Computed values

| Formula | Space group | Theory | Remark | Energy of mixing from In2Al2P3Sb and In2Al2As3Sb in the Cm structure [meV/atom] |
|---|---|---|---|---|
| In2Al2As2PSb | Cm | SevenNet-l3i5+D3(BJ) (machine-learned potential) | - | -1.490 |
| In4Al4As5PSb2 | P1 | HISS | doubtful: it includes the strain energy of another functional's geometry | 1.247 |